* amorphous SiO2 with 4.1 OH per nm², H2 adsorbed on a full inhibitor layer of HCOOH (bound by HCOOH + OH* → CHO2* + H2O; 4.1 per nm²), 1.45 nm² cell: optB88-vdW//r²SCAN+rVV10 (remark: r2SCAN+rVV10 missed its lab check on layers' densities and losses; one patch of a glass that a learned potential made; the slab has a lower form) molecular ΔE_ads (negative for binding) -0.13 eV